Calculated properties

compound, space group, system, functional, remark, result
IrPdNi6Si8, Pm, -, MACE-MPA-0 (machine-learned potential), -, G_Hill 68.91 GPa; Hill Young's modulus EH 181.1 GPa; Poisson's ratio νH in the Hill approximation 0.314; longitudinal acoustic velocity (polycrystalline average) 5.973 km/s; vt (polycrystal) 3.110 km/s; Debye temperature from elastic constants 443.5 K
MnFeNi, Imm2, +1.2% biaxial strain in the (001) plane, PBEsol, doubtful, cell volume per atom 10.3 Å³ per atom